DFT results

Q: What does rVV10 give for CH8N4O4Te (space group P-1)?
A: The calculated energy gap is 2.39 eV.

Task: estimate the MACE-MPA-0 (machine-learned potential) result for LiAg3 (space group Pm-3m).
Answer: V/N 17.3 Å^3/atom

Task: estimate the HSE06 result for Ru4IrNi (space group P3m1).
Answer: V/N 13.0 Å^3/atom

Q: What does LDA give for V2PdAu (space group P4/mmm)?
A: The lowest Γ-point phonon frequency excluding acoustic modes (imaginary reported as negative) is 51.79 cm^-1.